Computed values

clean Si(001)-2×1 with −1.5% in-plane biaxial strain, reaction S (adatom) + Si (top layer) → S (top layer) + Si (adatom) (incorporation of an adatom), surface supercell of 2.29 nm² by r²SCAN+rVV10 => mean S–host bond length (S as an adatom) 2.17 Å, average distance from the top-layer S atom to its bonded host neighbors 2.33 Å
InP(001) 2×2 surface under H coverage, neutral S atom on P's site, each dimer carrying one hydrogen atom, supercell area 1.39 nm² by r²SCAN+rVV10 => mean S–host bond length with S two atomic layers below the topmost layer 2.61 Å, mean length of the S atom's bonds to the host (in the fifth atomic layer) 2.64 Å, mean length of the S atom's bonds to the host (in the seventh atomic layer) 2.65 Å, mean length of the S atom's bonds to the host (in the ninth atomic layer) 2.63 Å